Simulation summary

Cr2MoWN4 (Fmm2)
functional: LAK
remark: doubtful
density of states within about 0.4 eV of the Fermi level: 0.673 states/eV per atom

TiHfCN (Pm)
functional: r2SCAN
density of states within about 0.4 eV of the Fermi level: 0.288 states/eV per atom